DFT results

P63mc CdSe(10-10) on F-43m InSb(110)
functional: r2SCAN+rVV10 with HSE06 band edges
valence band offset E_v(film) − E_v(substrate): -1.24 eV
conduction band offset E_c(film) − E_c(substrate): 0.126 eV

orthorhombic Ag₂SeO₄(001)/1:2 ordered perovskite Ba₃MgNb₂O₉(0001)
functional: r2SCAN+rVV10 with HSE06 band edges
valence band offset E_v(film) − E_v(substrate): -1.16 eV
conduction band offset E_c(film) − E_c(substrate): -3.39 eV

hexagonal InN(10-10)/orthorhombic Ta₃N₅(110)
functional: r2SCAN+rVV10 with HSE06 band edges
valence band offset E_v(film) − E_v(substrate): -0.0683 eV
conduction band offset E_c(film) − E_c(substrate): -1.62 eV

Fm-3m SrF2(110) on I-42d SiO2(100), fit 3
functional: r2SCAN+rVV10 with HSE06 band edges
valence band offset E_v(film) − E_v(substrate): -0.691 eV
conduction band offset E_c(film) − E_c(substrate): 0.553 eV

orthorhombic Ag₃PS₄(010)/monoclinic MgGeO₃(11-1)
functional: r2SCAN+rVV10 with HSE06 band edges
valence band offset E_v(film) − E_v(substrate): 0.671 eV
conduction band offset E_c(film) − E_c(substrate): -1.62 eV

P4/nmm AcOCl(001) on C2/m Ga2O3(100)
functional: r2SCAN+rVV10 with HSE06 band edges
valence band offset E_v(film) − E_v(substrate): -0.0129 eV
conduction band offset E_c(film) − E_c(substrate): 1.51 eV

rhombohedral KNdS₂(10-14)/cubic SrO(100)
functional: r2SCAN+rVV10 with HSE06 band edges
remark: 4f levels left out
valence band offset E_v(film) − E_v(substrate): 0.803 eV
conduction band offset E_c(film) − E_c(substrate): -0.899 eV

orthorhombic LaCrO₃(100)/cubic InSb(110)
functional: r2SCAN+rVV10 with HSE06 band edges
valence band offset E_v(film) − E_v(substrate): -2.35 eV
conduction band offset E_c(film) − E_c(substrate): 1.97 eV

hexagonal MoSe₂(0001)/hexagonal GaS(0001)
functional: r2SCAN+rVV10 with HSE06 band edges
valence band offset E_v(film) − E_v(substrate): 0.910 eV
conduction band offset E_c(film) − E_c(substrate): 0.0337 eV

hexagonal Si₃N₄(10-10)/rhombohedral AlF₃(11-20)
functional: r2SCAN+rVV10 with HSE06 band edges
valence band offset E_v(film) − E_v(substrate): 4.46 eV
conduction band offset E_c(film) − E_c(substrate): -0.492 eV

cubic Si(100)/monoclinic Ga₂O₃(100)
functional: r2SCAN+rVV10 with HSE06 band edges
valence band offset E_v(film) − E_v(substrate): 3.35 eV
conduction band offset E_c(film) − E_c(substrate): 0.294 eV
observed: the interface of Si with Ga2O3 (amorphous): valence band offset 3.5 eV (Si's edge is the higher, amorphous Ga2O3, by PLD, XPS Kraut method), conduction band offset 0.2 eV (Ga2O3's edge is the higher, amorphous Ga2O3, by PLD, XPS Kraut method)

hexagonal Si₃N₄(0001)/cubic BeSe(111)B, lattice match 2
functional: r2SCAN+rVV10 with HSE06 band edges
valence band offset E_v(film) − E_v(substrate): 0.0203 eV
conduction band offset E_c(film) − E_c(substrate): 2.48 eV

I4/mmm Sr3Ti2O7(001) on Fd-3m Si(110), fit 3
functional: r2SCAN+rVV10 with HSE06 band edges
valence band offset E_v(film) − E_v(substrate): -3.14 eV
conduction band offset E_c(film) − E_c(substrate): -0.808 eV

cubic GaAs(110)/orthorhombic Ba₃P₄(010)
functional: r2SCAN+rVV10 with HSE06 band edges
valence band offset E_v(film) − E_v(substrate): -0.366 eV
conduction band offset E_c(film) − E_c(substrate): -0.131 eV

β-Mg₂V₂O₇(001)/trigonal BaMg₂As₂(0001)
functional: r2SCAN+rVV10 with HSE06 band edges
valence band offset E_v(film) − E_v(substrate): -3.51 eV
conduction band offset E_c(film) − E_c(substrate): -0.860 eV

ε-GaSe(0001)/hexagonal GaN(0001)A
functional: r2SCAN+rVV10 with HSE06 band edges
valence band offset E_v(film) − E_v(substrate): 2.23 eV
conduction band offset E_c(film) − E_c(substrate): 0.809 eV

monoclinic Al₂O₃(100)/tetragonal AgInSe₂(101)
functional: r2SCAN+rVV10 with HSE06 band edges
valence band offset E_v(film) − E_v(substrate): -2.42 eV
conduction band offset E_c(film) − E_c(substrate): 3.34 eV

orthorhombic CoAsS(010)/cubic GaP(100)
functional: r2SCAN+rVV10 with HSE06 band edges
valence band offset E_v(film) − E_v(substrate): -0.339 eV
conduction band offset E_c(film) − E_c(substrate): -0.767 eV

cubic PbTe(111)/cubic ZrO₂(111)
functional: r2SCAN+rVV10 with HSE06 band edges
valence band offset E_v(film) − E_v(substrate): 3.42 eV
conduction band offset E_c(film) − E_c(substrate): -1.19 eV

Pm-3m RbMnF3(100) on Pm-3m BaSnO3(100)
functional: r2SCAN+rVV10 with HSE06 band edges
valence band offset E_v(film) − E_v(substrate): 0.220 eV
conduction band offset E_c(film) − E_c(substrate): 3.12 eV

rhombohedral Ba₃W₂O₉(11-23)/cubic Si(110)
functional: r2SCAN+rVV10 with HSE06 band edges
valence band offset E_v(film) − E_v(substrate): -4.00 eV
conduction band offset E_c(film) − E_c(substrate): -0.192 eV

P212121 ZnO2H2(010) on P63/mmc MoSe2(0001)
functional: r2SCAN+rVV10 with HSE06 band edges
valence band offset E_v(film) − E_v(substrate): -2.21 eV
conduction band offset E_c(film) − E_c(substrate): 1.31 eV

P-3m1 Pr2O3(01-11) on P63/mmc MoSe2(0001), fit 2
functional: r2SCAN+rVV10 with HSE06 band edges
remark: 4f levels left out
valence band offset E_v(film) − E_v(substrate): -1.19 eV
conduction band offset E_c(film) − E_c(substrate): 2.60 eV

orthorhombic ScAlN₂(110) [wurtzite (10-10)]/fluorite-type HgF₂(110), lattice match 2
functional: r2SCAN+rVV10 with HSE06 band edges
valence band offset E_v(film) − E_v(substrate): 1.75 eV
conduction band offset E_c(film) − E_c(substrate): 3.47 eV